Within one-shot HSE06 on r2SCAN+rVV10 orbitals and geometries, a slab model of the monoclinic HfO₂ (1̄11) surface (P21/c, free-standing, 6 cation layers) (2 H₂O per face per 44 Å² cell, with 2 La substituting Hf and 1 O vacancy in the same cell, dopants in the first cation layer) (remark: the same calculation in r2SCAN+rVV10 missed its lab check; includes a lasting rearrangement of the host) is found to have a dopant segregation energy (mid-film reference, negative when segregation is favored) of -1.250 eV per La. Within r2SCAN on r2SCAN+rVV10 geometries, a slab model of the monoclinic Hf₀.₅Zr₀.₅O₂ (1̄11) surface (P21/c, free-standing, 6 cation layers) (Hf and Zr in alternate planes, with 2 H2O taken up on each face, doped with 1 La for Hf and 1 interstitial H per 44 Å² cell, dopants in the second cation layer at the face with the higher vacuum level before doping) (remark: the same calculation in r2SCAN+rVV10 missed its lab check) is found to have a dopant segregation energy (mid-film reference, negative when segregation is favored) of -0.038 eV per La. Within PBEsol on r2SCAN+rVV10 geometries, a free-standing GeO₂(110) thin film (rutile, P42/mnm, 6 cation layers) (2x1 cell, bare film, La-doped at 2 Ge sites with 1 O vacancy, cell area 36 Å², dopants in the 2nd cation layer) (remark: the same calculation in r2SCAN+rVV10 missed its lab check) is found to have a dopant segregation energy (mid-film reference, negative when segregation is favored) of 0.002 eV per La. Within PBEsol on r2SCAN+rVV10 geometries, a free-standing (101) slab of tetragonal (P42/nmc) ZrO₂ with 6 cation layers (Miller indices for a 3.6 × 3.6 × 5.2 Å cell, 1×2 supercell, unpassivated, 2 La_Zr + 1 V_O per 91 Å² cell, dopants in the surface cation layer) (remark: the same calculation in r2SCAN+rVV10 missed its lab check; the doped film is only metastable with the dopants in the middle) is found to have a dopant segregation energy (mid-film reference, negative when segregation is favored) of -1.530 eV per La.